crystal & case & functional & remark & segregation energy at the most stable site, relative to the most stable site in bulk Mo (negative = bound) [eV] \\
\hline
Ag-doped Σ11(332)[1-10] symmetric tilt grain boundary in bcc Mo & 1.07 solute atoms/nm² & RPBE & the same calculation in r2SCAN missed its lab check & -0.86 \\